Computed values

NaAgGaAlO4 [I-4] was studied in PBEsol (remark: doubtful: the cell and its end members may not have kept one structure), where its energy of mixing from Ag2GaAlO4 and Na2GaAlO4 in the I-4 structure equals 1.822 meV/atom.